Calculated properties

## InGaZnO4 (amorphous, low density, 5.53 g/cm³), O atom (bonded to 2 Ga and 1 Zn; 3.44 Å from the defect) at interstitial H (charge -1; as a hydroxyl; nearest metals Zn at 2.4 Å, Zn at 2.4 Å, Ga at 2.5 Å, In at 2.9 Å and Ga at 2.9 Å)
HSE06 on r²SCAN geometries results
remark: such values missed their lab check; a learned potential made the glass; metals trap two of the electrons, and in HSE06 such forms are almost never as stable as charge +1; includes a lasting rearrangement of the glass
¹⁷O quadrupolar coupling constant C_Q: 4.80 MHz